Calculated properties

At the r²SCAN+rVV10 level, C8H10CuN8O6 (P-1, #2) shows a N_v at 300 K of 1.2e+21 cm^-3, an E(VB) − E(VB−1) in the spin channel of the valence-band maximum of 0.11 eV and an energy offset to the valence-band maximum of the other spin channel of 0.07 eV.
At the r2SCAN meta-GGA level, PdBa2H2S10O34 (P-1, #2) shows an average QTAIM atomic volume of Ba of 24.0 Å^3, an average QTAIM atomic volume of Pd of 18.5 Å^3, an average QTAIM atomic volume of H of 1.2 Å^3, an average QTAIM atomic volume of S of 3.9 Å^3 and an average QTAIM atomic volume of O of 16.4 Å^3.